First-principles data

crystal, symmetry, method, frequency of the lowest Γ-point optical mode (negative values denote imaginary frequencies) [cm^-1]
Ni₄Ti₃V, P4/mmm, MACE-MPA-0 (machine-learned potential), 77.20
MoNi₂Ti₄W, P4/mmm, PBEsol, 93.40